Zr<sub>3</sub>Rh<sub>2</sub>Si<sub>3</sub> in Cmcm, orthorhombic | r²SCAN | ⟨V<sub>Bader</sub>⟩(Zr) 14.7 Å³ | ⟨V<sub>Bader</sub>⟩(Rh) 19.2 Å³ | ⟨V<sub>Bader</sub>⟩(Si) 16.7 Å³
LaRhCuP<sub>2</sub> in I-4m2, tetragonal | r²SCAN | ⟨V<sub>Bader</sub>⟩(La) 19.8 Å³ | ⟨V<sub>Bader</sub>⟩(Rh) 17.0 Å³ | ⟨V<sub>Bader</sub>⟩(Cu) 11.7 Å³ | ⟨V<sub>Bader</sub>⟩(P) 17.3 Å³